{"compound": "PbSnF4", "space_group": "R-3m", "experimental value": "PbSnF4 (fluorite, Fm-3m): band gap 3.5 eV (quenched to room temperature)", "method": "HSE06@PBE", "calculated bandgap [eV]": 4.4}
{"compound": "tetragonal Li2ZnNb2O7", "space_group": "#139", "method": "r2SCAN+rVV10", "calculated bandgap [eV]": 1.8}
{"compound": "orthorhombic MgGeSb2", "space_group": "#33", "system": "biaxial ε∥ = +1%, (001) plane", "method": "r2SCANh", "remark": "doubtful: the step to a band edge, which was taken from another method's bands, may not hold here", "calculated bandgap [eV]": 1.2}
{"compound": "triclinic GeSSe", "space_group": "#1", "method": "DFT-PBEsol", "calculated bandgap [eV]": 1.7}